Computed values

Q: What does DFT (PBEsol) give for Mn3Al5 (Cmmm) ((001)-plane biaxial strain: +1.5%, cell clamped out of plane)?
A: The density of electronic states g(E) within roughly 0.4 eV on either side of the Fermi level is 0.548 states/eV per atom, the largest local magnetic moment (spin contribution) is 2.390 μ_B, the strain-induced change in total energy is 4.615 meV atom⁻¹ and the average in-plane normal stress (+ tensile, − compressive) is 3.810 GPa.

Q: What does EAM (force field) give for Ni3AgCu2 (P3m1)?
A: The lowest zone-center optical phonon frequency (negative if imaginary) is 43.90 cm-1.

Task: estimate the r2SCAN+rVV10 result for VNi (Amm2).
Answer: density of electronic states g(E) within roughly 0.2 eV on either side of the Fermi level 1.352 states/eV per atom and energy relative to the CsCl-type phase -51.25 meV atom⁻¹

Task: estimate the HSE06 hybrid DFT result for Li2BeSnSe4 (I-4).
Answer: atomic volume 23 Å3/atom

Task: estimate the r2SCAN meta-GGA result for Ni5Sn (C2/m) (FM ordering).
Answer: density of electronic states g(E) within roughly 0.4 eV on either side of the Fermi level 1.063 states/eV per atom, spin polarisation of the electronic states near the Fermi level -49.82 % and largest local magnetic moment (spin contribution) 0.446 μ_B

Task: estimate the PET-OMAD-S (machine-learned potential) result for Cd3Zn2Te5 (Cm).
Answer: lowest zone-center optical phonon frequency (negative if imaginary) 34.85 cm-1

Task: estimate the ωB97X result for Ag2SiS3 (P21/c).
Answer: computed bandgap energy 7.3 eV

Q: What does CAM-B3LYP give for IF5 (Cmc21) (at a pressure of 1 GPa)?
A: The computed bandgap energy is 9.5 eV.

Task: estimate the PET-OMat-S+D3(BJ) (machine-learned potential) result for ordered Ga0.4Al0.6As0.2Sb0.8 (Cm).
Answer: enthalpy of formation -0.1 eV/atom

Task: estimate the HSE06 hybrid DFT result for ordered Cs2Se0.25S0.25Te0.5 (P2/m).
Answer: computed smallest direct gap 2.561 eV

Q: What does HSE06 hybrid DFT give for ordered Ag2Sn0.5Si0.5STe2 (Cm) (+2.4% uniaxial deformation along [010])?
A: The atomic volume is 29 Å3/atom.

Task: estimate the HSE06 hybrid DFT result for VRuCoGa (P4mm) (remark: without LO-TO splitting).
Answer: highest Γ-point phonon frequency 333 cm-1

Task: estimate the r2SCAN meta-GGA result for HfNb2CrC4 (C2/m).
Answer: density of electronic states g(E) within roughly 0.2 eV on either side of the Fermi level 0.201 states/eV per atom, spin polarisation of the electronic states near the Fermi level -38.91 % and largest local magnetic moment (spin contribution) 2.379 μ_B

Q: What does r2SCAN meta-GGA give for MgCoO2 (P4/mmm) (remark: not the ground state)?
A: The density is 5.136 g/cc, the mean nearest-neighbour distance is 2.086 angstrom, the lattice constant a is 2.951 angstrom, the unit-cell parameter c is 4.280 angstrom and the mean Co-site bond distance (CN = 4) is 2.086 angstrom.

Q: What does DFT-LDA give for In4HgTe3 (P2/c) (remark: doubtful: it includes the strain energy of another functional's geometry)?
A: The enthalpy of formation is -0.3 eV/atom.

Task: estimate the MGGAC result for ZrPdCuIn (F-43m).
Answer: computed bandgap energy 0.0 eV

Task: estimate the DFT (PBEsol) result for HfCo2NiSi5 (P3m1) (-0.8% uniaxial deformation along [0001]).
Answer: atomic volume 14 Å3/atom

Task: estimate the DFT-LDA result for trirutile Ta2VO6 (under biaxial strain of +2% in the (001) plane) (remark: not the ground state).
Answer: largest local magnetic moment (spin contribution) 2.341 μ_B

Task: estimate the optB88-vdW result for Si3C2Sn (P3m1) (at 12 GPa).
Answer: density of electronic states g(E) within roughly 0.4 eV on either side of the Fermi level 0.129 states/eV per atom

Task: estimate the DFT-LDA result for r-BN (R3m) (+3% shear strain between [1-100] and [11-20]).
Answer: CBM effective mass 0.49 m_0

Q: What does PBEsol+SOC give for Sr2CoPO6 (Fm-3m)?
A: The density of electronic states g(E) within roughly 0.2 eV on either side of the Fermi level is 0.385 states/eV per atom, the largest local magnetic moment (spin contribution) is 2.808 μ_B and the largest single-atom μ_orb (magnitude) is 0.131 μ_B.

Task: estimate the PET-OMat-S (machine-learned potential) result for Ti4PbSiN2 (P-6m2) (fixed Ti4SnSiN2 cell).
Answer: bulk modulus K 169 GPa

Task: estimate the HSE06+D3 result for C11H13ClN2O (P-1) (+1.5% uniaxial deformation along [100]).
Answer: maximum first-shell bond length around oxygen 1.004 angstrom

Q: What does PET-MAD-S 1.6 (machine-learned potential) give for In2Al3AsBi4 (R3m)?
A: The elastic stiffness constant C44 is 20.19 GPa, the isotropic Poisson ratio (VRH) is 0.279, the vL (polycrystal) is 3.472 km s⁻¹, the S-wave velocity of the polycrystalline material is 1.921 km s⁻¹ and the θD^el is 199.4 K.